Computed values

formula  space group  case  method  remark  E_surf [J/m^2]
Ti2TaMo3  Cmmm  (010) surface, 9.2 Å film  PBEsol  -  2.49
YTaC2(11-20) slab  R-3m  4.9 Å film  RPBE  doubtful: it includes the strain energy of another functional's geometry  2.43
HfNbO4  P21/c  (001) surface, 10.6 Å film  BLYP  doubtful: it includes the strain energy of another functional's geometry  1.08
costibite CoSbS  Pmn21  (100) surface, 9.0 Å film  PET-OMat-S (machine-learned potential)  -  0.95
CSi3  P3m1  (11-20) surface, 6.8 Å film  Tersoff (force field)  -  0.91
MgZnO2(010) slab  Cmmm  3.9 Å film  PET-OMat-S (machine-learned potential)  -  2.96
Zr3Ti2N5(100) slab  C2/m  14.2 Å film  PBE  -  1.69
ZrCoNiSi2  I-4m2  (100) surface, 7.4 Å film  LDA  doubtful: it includes the strain energy of another functional's geometry  2.76
NaCl-type cesium iodide(110) slab  -  8.1 Å film  LDA  doubtful: it includes the strain energy of another functional's geometry  0.21
SrAl4(100) slab  I4/mmm  13.2 Å film  LDA  doubtful: it includes the strain energy of another functional's geometry  0.94
anti-CdI2-type dititanium oxide(10-10) slab  -  15.5 Å film  PBEsol  doubtful: it includes the strain energy of another functional's geometry  2.82
Cu2InAlO4(10-10) slab  P-3m1  13.5 Å film  PBE  -  0.32